First-principles data

formula & case & method & remark & energy cost of removal at the easiest site found, with any ligands abstracted from the surface [eV] \\
\hline
4H-SiC(0001), with one H on each top Si atom, after adsorbing 1.0 O per nm² & removal of one surface atom as Si(g), surface unit cell of 0.98 nm² & rev-vdW-DF2//r2SCAN+rVV10 & not checked against measurements; an upper bound; on the hexagonally stacked one of this polytype's two terraces & 11.27 \\
hydroxyl-terminated monoclinic HfO2(001) with 7.6 bridging OH/nm², loaded with 3.8 HF/nm² & removal of one surface atom as H2O(g), surface unit cell of 1.05 nm² & HSE06//r2SCAN+rVV10 & not checked against measurements; an upper bound & 1.17 \\
rearranged form of bare β-Ga2O3(010), after adsorbing 2.9 HF per nm² & removal of one surface atom as H2O(g), 1.37 nm² cell & rev-vdW-DF2//r2SCAN+rVV10 & not checked against measurements; a rebuilt layer, which a real surface needn't reach; an upper bound & 2.12 \\
initially bare amorphous InGaZnO4, after adsorbing 7.7 HF per nm² & removal of one surface atom as ZnF2(g), 1.16 nm² cell & r2SCAN+rVV10 & not checked against measurements; a rebuilt layer, which a real surface needn't reach; an upper bound; one patch of a glass that a learned potential made & 4.03 \\
AlN(10-10), with one F on each top Al and one H on each top N, after replacing 6.5 N per nm² by 3 F each & removal of one surface atom as AlF3(g), surface unit cell of 0.93 nm² & rev-vdW-DF2//r2SCAN+rVV10 & not checked against measurements; a rebuilt layer, which a real surface needn't reach; an upper bound & 2.85 \\
Cu(100) surface carrying 23.7 adsorbed oxygen atoms per nm², with no termination before adsorption & removal of one surface atom as CuO(g), surface unit cell of 1.01 nm² & r2SCAN+rVV10 & not checked against measurements; a rebuilt layer, which a real surface needn't reach; an upper bound; its electronic state is in doubt; r2SCAN+rVV10's magnetism here may be an artefact & 5.81 \\
Si(111) with one Cl on each top Si atom & removal of one surface atom as SiCl(g), surface unit cell of 1.15 nm² & HSE06//r2SCAN+rVV10 & not checked against measurements; an upper bound & 6.05 \\
initially bare Si0.5Ge0.5(100), with buckled dimers (p(2×2)), after adsorbing 1.6 F per nm² & removal of one surface atom as SiF(g), surface unit cell of 1.23 nm² & RPBE//r2SCAN+rVV10 & not checked against measurements; an upper bound; one random arrangement of the alloy & 3.93 \\
bare (110) facet of InP & removal of one surface atom as In(g), surface unit cell of 1.47 nm² & RPBE//r2SCAN+rVV10 & not checked against measurements; an upper bound & 4.17 \\
initially bare Ge(100), with buckled dimers (p(2×2)), after adsorbing 6.3 N per nm² & removal of one surface atom as Ge(g), 1.28 nm² cell & HSE06//r2SCAN+rVV10 & not checked against measurements; a rebuilt layer, which a real surface needn't reach; an upper bound & 5.23 \\
W(110) surface carrying 7.1 adsorbed fluorine atoms per nm², with no termination before adsorption & removal of one surface atom as WF4(g), surface unit cell of 0.85 nm² & RPBE//r2SCAN+rVV10 & not checked against measurements; an upper bound & 5.28 \\
α-cristobalite SiO2(101) with 4.9 F per nm², after replacing 3.7 O per nm² by 2 F each & removal of one surface atom as SiF4(g), 1.63 nm² cell & rev-vdW-DF2//r2SCAN+rVV10 & not checked against measurements; an upper bound & 1.71 \\
Mo(110) surface carrying 28.6 adsorbed hydrogen atoms per nm², with no termination before adsorption & removal of one surface atom as MoH2(g), surface unit cell of 0.84 nm² & RPBE//r2SCAN+rVV10 & not checked against measurements; a rebuilt layer, which a real surface needn't reach; an upper bound & 4.89 \\
(0001) face of beta-Si3N4 bearing, per square nanometer, 6.0 F and 6.0 NH, then modified by adsorption of 2.7 HF per square nanometer & removal of one surface atom as NH3(g), surface unit cell of 1.50 nm² & RPBE//r2SCAN+rVV10 & not checked against measurements; a rebuilt layer, which a real surface needn't reach; an upper bound & 5.72 \\
Al(110) surface carrying 17.8 adsorbed oxygen atoms per nm², with no termination before adsorption & removal of one surface atom as AlO(g), surface unit cell of 0.90 nm² & rev-vdW-DF2//r2SCAN+rVV10 & not checked against measurements; a rebuilt layer, which a real surface needn't reach; an upper bound & 6.68 \\
fluorinated monoclinic ZrO2(001) with 7.5 bridging F/nm², after adsorption of 5.6 HF/nm² & removal of one surface atom as ZrF4(g), surface unit cell of 1.07 nm² & r2SCAN+rVV10 & not checked against measurements; a rebuilt layer, which a real surface needn't reach; an upper bound & 4.37 \\
pristine rutile TiO2(110) after substitution of 2 Br for each of 1.7 O/nm² & removal of one surface atom as TiBr4(g), surface unit cell of 1.15 nm² & r2SCAN+rVV10 & not checked against measurements; a rebuilt layer, which a real surface needn't reach; an upper bound; sensitive to the slab's thickness & 4.12 \\
Pt(110) surface carrying 9.2 adsorbed chlorine atoms per nm², with no termination before adsorption & removal of one surface atom as PtCl4(g), surface unit cell of 0.87 nm² & r2SCAN+rVV10 & not checked against measurements; an upper bound; its electronic state is in doubt & 4.70 \\
fluorinated α-Al2O3(0001), with 15.3 bridging F per nm², after replacing 0.7 O per nm² by 2 F each & removal of one surface atom as AlF3(g), 1.37 nm² cell & RPBE//r2SCAN+rVV10 & not checked against measurements; a rebuilt layer, which a real surface needn't reach; an upper bound & 2.09 \\
GaN(0001) surface precovered with 3/4 ML OH and 1/4 ML H2O atop Ga, with 5.7 HCl per nm² then adsorbed & removal of one surface atom as GaCl3(g), surface unit cell of 1.05 nm² & rev-vdW-DF2//r2SCAN+rVV10 & not checked against measurements; a rebuilt layer, which a real surface needn't reach; an upper bound; the polar slab has an unscreened field; the starting surface has a lower form & 2.69 \\
initially clean diamond(100)-(2×1) with symmetric dimers after adsorption of 23.7 H atoms per nm² & removal of one surface atom as CH4(g), surface unit cell of 1.01 nm² & rev-vdW-DF2//r2SCAN+rVV10 & not checked against measurements; a rebuilt layer, which a real surface needn't reach; an upper bound; r2SCAN+rVV10's magnetism here may be an artefact & 2.92 \\
Ru(0001) surface carrying 11.9 adsorbed chlorine atoms per nm², with no termination before adsorption & removal of one surface atom as RuCl(g), surface unit cell of 0.76 nm² & r2SCAN+rVV10 & not checked against measurements; an upper bound & 6.92 \\
Pd(111) surface carrying 1.3 adsorbed hydrogen atoms per nm², with no termination before adsorption & removal of one surface atom as Pd(g), surface unit cell of 0.79 nm² & rev-vdW-DF2//r2SCAN+rVV10 & not checked against measurements; an upper bound; its electronic state is in doubt; r2SCAN+rVV10's magnetism here may be an artefact & 5.04 \\
TiN(100) + 11.2 Br/nm² (adsorbed on the bare surface) & removal of one surface atom as TiBr3(g), surface unit cell of 0.71 nm² & rev-vdW-DF2//r2SCAN+rVV10 & not checked against measurements; a rebuilt layer, which a real surface needn't reach; an upper bound & 1.90 \\